Calculated properties

At the r²SCAN level, MgHfN2 (space group P3m1) (remark: doubtful) shows a mean electron mass of 0.78 electron masses.
At the r²SCAN level, Pb6S5Te (space group P2/m) (remark: doubtful) shows a mean electron mass of 0.17 electron masses.